Simulation summary

r2SCAN meta-GGA run on SnIn2Pt2PdY3 (No. 38) finished: stiffness matrix element C11 = 126 GPa, stiffness matrix element C12 = 90.7 GPa, stiffness matrix element C13 = 93.2 GPa, stiffness matrix element C22 = 174 GPa, stiffness matrix element C23 = 70.9 GPa, stiffness matrix element C33 = 168 GPa
r2SCAN+rVV10 run on GaCeCsSe4 (No. 11) finished: formation energy = -1.43 eV per atom
HSE06 hybrid DFT run on Bi2Pt3Sb2 (No. 14) finished: calculated energy band gap = 0.00 eV
r2SCAN meta-GGA run on Ga2Y (No. 141) finished: stiffness matrix element C11 = 138 GPa, stiffness matrix element C12 = 56.7 GPa, stiffness matrix element C13 = 43.3 GPa, stiffness matrix element C33 = 196 GPa, stiffness matrix element C44 = 58.6 GPa, stiffness matrix element C66 = 60.7 GPa
r2SCAN+rVV10 shifted to the HSE06 gap run on C10H16N2O3S4 (C2/c) finished: nb(589 nm) = 1.76, RI at 589 nm (vibration direction 50° from a) = 1.93, n(589 nm) at 35° from c = 2.08
r2SCAN+U+rVV10 run on KPbCoBr5 (C2/c) finished: net magnetization = 0.00 Bohr magnetons per atom
r2SCAN+rVV10 shifted to the HSE06 gap run on Cu2KAsBr6 (No. 148) finished: refractive index n (λ → ∞) = 2.19, ion-clamped dielectric constant = 4.78, n at 589 nm = 2.38, long-wavelength Δn = 0.249, double refraction for 589 nm light = 0.360, Abbe number Vd = 6.5
r2SCAN meta-GGA run on Y3Si2 (No. 127) finished: bare intraband plasma frequency ħω_p = 2.40 eV, minimum principal-axis bare plasma energy ħω_p,min = 2.12 eV, lowest plasmon energy ħω_pl = 14.49 eV, solar absorptance at zero transmittance = 52 %, daylight transmittance of a 10 nm film = 28 %, width of the energy range where the principal components of Re ε differ in sign = 0.00 eV